Simulation summary

tetragonal ordered BeSe$_{0.25}$S$_{0.75}$ (#107) by HSE06+D3 → highest Γ-point phonon frequency of the simulation cell 706.4 cm⁻¹, mixing energy relative to BeSe and BeS in the P4/nmm structure 3.328 meV/atom